First-principles data

HSE06 run on SnGe2SiO8 [P2/m, #10], antimony incorporated on the germanium sublattice (SbGe), 1 of 8 replaced finished: calculated max. energy gap near E_F = 3.253 eV, calculated energy gap between occupied and unoccupied states = 0.000 eV